Calculations on Zn₃(CN₂)₂(OH)F in Imm2, orthorhombic with r²SCAN+rVV10 yield a magnetic moment of 0.00 μB per atom. With r2SCAN, we obtain for beta-PrZnPO (remark: 4f moments left out) a magnetic moment of 0.00 μB per atom. Calculations on WOF₃ in P2₁2₁2₁, orthorhombic with r²SCAN+U yield a magnetic moment of 0.00 μB per atom. With r²SCAN+rVV10, we obtain for CsBeBr₃ in R3m, rhombohedral a magnetic moment of 0.00 μB per atom. Calculations on Sr7Ru3O13 in Pbam with r2SCAN (remark: the magnetic order is undecided) yield a magnetic moment of 0.26 μB per atom. Calculations on ScHfRuIr in F4̄3m, cubic with r2SCAN yield a magnetic moment of 0.00 μB per atom. With r2SCAN, we obtain for Ti4N3 in Pm-3m a magnetic moment of 0.18 μB per atom. With r2SCAN, we obtain for K₆NaMg₇H₈F₁₃ in Pmm2, orthorhombic a magnetic moment of 0.00 μB per atom.